Computed values

| Formula | Symmetry | System | Method | Remark | Result |
|---|---|---|---|---|---|
| generalized stacking fault at half of the 1/6[11-2] displacement on (111) in a random fcc Cu0.833Ni0.167 alloy | - | solute atoms not allowed to segregate | RPBE on r2SCAN geometries | not checked against measurements | generalised stacking-fault energy (GSFE) 174 mJ/m² |
| Ru | P63/mmc | midpoint of the slip by 1/3[1-100] on (0001), in a short supercell | PBEsol on r2SCAN geometries | not checked against measurements | GSF energy per unit area 999 mJ/m² |